Computed values

ωB97M-V//r2SCAN+rVV10 run on MoO₂Cl₂ on (2×1) Si₀.₅Ge₀.₅(100) with the dimer dangling bonds saturated by hydrogen, one H per dimer atom, coverage 0.82 per nm², reacted: split into MoOHCl2 (with H from the surface, on Ge) and O (on Si), 1 Mo-O bond opened (remark: not checked against measurements; one random arrangement of the alloy; other products may be lower) finished: reactive adsorption energy from the gas (negative if exothermic) = -1.57 eV
vdW-DF2 run on GeH₄ on clean Ta(110), coverage 0.81 per nm², reacted: split into GeH (on Ta) and 3 × H (on Ta), 3 Ge-H bonds opened (remark: the same calculation in r2SCAN+rVV10 missed its lab check) finished: reactive adsorption energy from the gas (negative if exothermic) = -3.89 eV